low-density non-crystalline InGaZnO4 (mass density 5.24 g/cm³), Zn atom (bonded to 5 O at 1.91 to 2.21 Å), undefected host, quenched structure no. 1 by HSE06 on r2SCAN geometries (remark: such values missed their lab check; a learned potential made the glass) -> quadrupole coupling C_Q of ⁶⁷Zn -28.5 MHz